Within HSE06 on r2SCAN geometries, an O atom (bonded to 1 In, 1 Ga and 1 Zn; 2.72 Å from the defect) at an O vacancy holding one H (charge +1; as H on metal; the missing O was bonded to 1 In and 2 Zn; nearest metals Zn at 1.8 Å, In at 2.2 Å, Zn at 2.9 Å, Ga at 3.1 Å and Ga at 3.2 Å) in InGaZnO₄ in a low-density amorphous state at 5.24 g/cm³ (remark: such values missed their lab check; a learned potential made the glass) is found to have a quadrupole coupling C_Q of ¹⁷O of 3.32 MHz.

near-surface N migration away from the bulk at Al-terminated θ-CuAl₂(001) (the most weakly bound atom of an adsorbed layer of 9.6 N atoms/nm² (7 per cell), with the others left on the surface, from its most stable site up to 2.15 Å deep to that on the surface) was studied in r2SCAN+rVV10 + harmonic transition-state theory on rescaled rev-vdW-DF2 geometries and vibrations (remark: not checked against measurements; the layer reconstructs the surface, and other reconstructions may be lower; a whole plane shifted sideways, so it may depend on the slab's size; metastable, as a structure with another adatom moved lies lower; a lower route may have been missed), where its log10 of the rate constant in s⁻¹ (200 °C) equals 1.6, its log10 of the rate constant in s⁻¹ (300 °C) equals 3.7 and its log10 of the rate constant in s⁻¹ (400 °C) equals 5.1.

Within r2SCAN, the N_O defect in a-In-Ga-O (In/Ga = 3/1) (charge 0, with N bonded to Ga at 1.91 Å, In at 2.07 Å, In at 2.08 Å) (remark: a learned potential made the glass) is found to have a Bader charge of that N of -1.12 e.

N₂O adsorbed on the fluorinated α-Al₂O₃(0001) surface with a bridging F density of 15.3 nm⁻² (coverage 0.73 per nm², intact) was studied in r2SCAN+rVV10, where its net Bader charge on the adsorbate equals 0.00 e and its vacuum level shift on adsorption equals -0.01 eV.

the gas-phase reaction Co(SiCl3)(CO)4 → Co(CO)4 + SiCl3 was studied in PBE0-D3(BJ), where its Co-Si distance to the leaving ligand in the reactant equals 2.268 Å, its total Wiberg-Mayer bond order to the leaving ligand equals 0.49, its relaxed force constant of the bond that breaks equals 153 N/m, its Bader charge on the leaving ligand in the reactant equals 0.08 e and its electronic dissociation energy to unrelaxed fragments equals 257 kJ/mol.

N_i in a supercell of amorphous HfO₂ between TaN(001) electrode slabs (2.1 Å from the electrode's outer plane at interface 1, 8.0×10¹³ per cm²) was studied in r2SCAN (remark: one site in one model; only its sign was checked against measurements), where its shift of the electron barrier (positive if the effective work function rises) equals 0.13 eV.

the aqueous cleavage of the Sn-O bond of Sn(OH)3-OGa(OH)2(H2O) (a cluster model of an oxide of In, Ga, Zn or Sn, such as IGZO or ITO) by HF (3 further explicit waters, etchant at 1 mol/L, a path on which the metal first binds the new group) was studied in PBE0-D3(BJ)/SMD//B3LYP-D4 (remark: this method missed its lab check; includes the metal's uptake of water; the metal may hold too few waters; forms with a further bridge, which can be much lower, were left out), where its Gibbs energy of the reactant complex relative to the separated reactants (25 °C) equals -57.1 kJ/mol, its Gibbs energy of the first transition state relative to the separated reactants (Sn-F forms, 25 °C) equals -18.8 kJ/mol, its Gibbs energy of the intermediate relative to the separated reactants (with the bond whole and a new group other than water on the metal, 25 °C) equals -84.2 kJ/mol, its Gibbs energy of the second transition state relative to the separated reactants (Sn-O breaks, 25 °C) equals -35.4 kJ/mol and its Gibbs energy of the product complex relative to the separated reactants (25 °C) equals -72.5 kJ/mol.

the gas-phase reaction LaCp2I → LaCp2 + I was studied in r2SCAN-D4//PBE0-D3(BJ) (remark: not checked against measurements), where its bond dissociation enthalpy at 298 K equals 383.6 kJ/mol.

monoclinic (P21/c) ZrO2 with La on 6.25% of the cation sites and F on 3.12% of the anion sites (stress-free, one quasi-random Zr30La2O62F2 cell) was studied in r2SCAN+rVV10, where its effective coordination number of La equals 6.7, its mean bond length of La equals 2.366 Å, its effective coordination number of Zr equals 6.7, its mean bond length of Zr equals 2.145 Å, its effective coordination number of O equals 3.4 and its mean bond length of O equals 2.150 Å.

The reaction MoO2Cl2 → MoO2Cl* + Cl* at a full inhibitor layer of pyridine (bound by pyridine → pyridine*; 2.5 per nm²) on bare ruthenium(0001) (1.57 nm² cell, gas at 10 Pa) was studied in transition-state theory on rev-vdW-DF2//r2SCAN+rVV10 (remark: not checked against measurements; a lower path may exist; from a constrained structure, not a true saddle; the inhibitors move aside, over an unknown barrier; the top may be a constrained point on the way into the layer; with estimated vibrations), where its Arrhenius activation energy of the reaction from the adsorbed state (400 °C) equals 1.44 eV, its log10 of the rate constant of the reaction from the adsorbed state in s⁻¹ (400 °C) equals 2.4, its log10 of the reverse rate constant in s⁻¹ (400 °C) equals -3.1 and its log10 of the reaction probability per collision (400 °C) equals -2.0.

the W(CH₃)₅ adsorbate on W(110) was studied in rev-vdW-DF2 (remark: some starts fell apart, so it may be short-lived), where its shortest bond from adsorbate W to surface W equals 2.60 Å, its shortest bond from adsorbate C to surface W equals 2.25 Å, its shortest bond from adsorbate H to surface W equals 1.99 Å, its longest W-C bond length within the adsorbate equals 2.48 Å, its longest C-H bond length within the adsorbate equals 1.18 Å and its W-H bond length within the adsorbate equals 2.03 Å.

An ordered alloy with In on 1 of 8 Al sites in AlN in P63mc (wurtzite structure, neutral Al7InN8 cell of symmetry P3m1, in shear on (10-10) along [-12-10], other stresses relaxed) was studied in r2SCAN, where its distance between the Al-N neighbours that the load stretches most (at 0% shear strain) equals 1.928 Å, its distance between the Al-N neighbours that the load stretches most (at 1.4% shear strain) equals 1.932 Å, its distance between the Al-N neighbours that the load stretches most (at 3.5% shear strain) equals 1.937 Å, its distance between the Al-N neighbours that the load stretches most (at 7% shear strain) equals 1.948 Å, its distance between the Al-N neighbours that the load stretches most (at 10.5% shear strain) equals 1.959 Å and its distance between the Al-N neighbours that the load stretches most (at 14% shear strain) equals 1.971 Å.

Within HSE06, the complex formed by a single vacancy and substitutional arsenic in diamond cubic elemental silicon in Fd-3m (net spin 0 μB at charge +1 and 1 μB at charge 0) is found to have a transition level above valence band (+1/0) of 0.20 eV and a transition level below conduction band (+1/0) of 0.94 eV.

Within RPBE ΔSCF on r2SCAN+rVV10 geometries, a surface Ru atom (bonded to 6 Al and 4 Ru, and to Cl of the adsorbate; 0.1 Å above the adsorbate-free surface's top heavy atom) beside intact adsorbed HCl on bare RuAl(110) (coverage 1.00 per nm²) (remark: its lab check passed, but had no case like this; its calibration, in a metal, may not carry over; at best metastable, as a reacted form is lower) is found to have a core-level Ru 3d5/2 binding energy (from the Fermi level, calibrated to one measured line) of 278.75 eV.

Within ωB97M-V/C-PCM//B3LYP-D4, the aqueous cleavage of the Si-O bond of Si((CH2)3NH2)(OH)2-OSiH3 (a cluster model of a low-k film or a silane's monolayer) by F⁻ (3 further explicit waters, etchant at 1 mol/L, associative path) (remark: this method missed its lab check; the change with temperature is unreliable) is found to have a log10 of the Eyring rate per bond in s⁻¹ (80 °C, 1 mol/L of etchant) of 0.9.

zinc blende AlN with Zn on 6.25% of the cation sites and compensating vacancies on 2.08% of the N sites (stress-free, one quasi-random Al45Zn3N47 cell) was studied in r2SCAN+rVV10 (remark: not checked against measurements), where its lattice constant a equals 4.386 Å.